Computed values

baddeleyite-type HfO2, Ca–C defect pair (CaHf–CO) by HSE (remark: the host may rearrange around C_O–Ca_Hf(+4)) => metastable (3+/4+) transition level above the valence band 3.11 eV, metastable (3+/4+) transition level below the conduction band 2.58 eV